Computed values

formula	case	theory	remark	result
ZnSe	P_Zn defect	DD-RSH-CAM	a charge may not be stable	lower end of the stable charge-state range -2 e
gaseous pyrazole	-	B2GP-PLYP-D3(BJ)//ωB97X-D3(BJ)	-	vertical ionization energy 9.59 eV; AIE 9.29 eV